First-principles data

- CaHfN2 (I-42d): r²SCAN mean electron effective mass 0.52 m_e